DFT results

V3GaN (Cmcm); HSE; formation energy from the elements -0.8 eV atom⁻¹
BaTa3O8 (C2/m); LDA (remark: doubtful: it includes the strain energy of another functional's geometry); formation energy from the elements -3.1 eV atom⁻¹
Nb4ZnC2As (P-6m2); MACE-MPA-0 (machine-learned potential); formation energy from the elements -0.5 eV atom⁻¹
C7H6As2 (P21); r²SCAN+D3(BJ); formation energy from the elements 0.1 eV atom⁻¹
Ga4SSe3Te2 (R3m); vdW-DF-cx (remark: doubtful: it includes the strain energy of another functional's geometry); formation energy from the elements -0.4 eV atom⁻¹
Rh2CoAs (I4/mmm); r²SCAN; formation energy from the elements -0.2 eV atom⁻¹
CuNiPt2 (P-1); PET-OMat-S (machine-learned potential); formation energy from the elements -0.1 eV atom⁻¹
Mo2NbW5 (Cmmm); HSE; formation energy from the elements 0.0 eV atom⁻¹
MnFe14Al (Cmmm); MACE-MPA-0 (machine-learned potential); formation energy from the elements 0.0 eV atom⁻¹
B3Al5As3P5 (R3m); r²SCAN; formation energy from the elements -0.3 eV atom⁻¹
Ti4CoNi3Si4 (Pm); mBEEF (remark: doubtful: it includes the strain energy of another functional's geometry); formation energy from the elements -0.8 eV atom⁻¹
SrCo2NiF8 (P2/m); r²SCAN (remark: not the ground state; doubtful: it includes the strain energy of another functional's geometry); formation energy from the elements -2.7 eV atom⁻¹
CsIF (I4/mmm); r²SCAN; formation energy from the elements -2.0 eV atom⁻¹
Nb2Mn3Co (R-3m); MACE-MPA-0 (machine-learned potential); formation energy from the elements -0.2 eV atom⁻¹
PbHgS2 (P3m1); RPA@r²SCAN; formation energy from the elements -0.4 eV atom⁻¹
CuAu5Ga2Bi2 (P3m1); PET-OMat-S (machine-learned potential); formation energy from the elements 0.0 eV atom⁻¹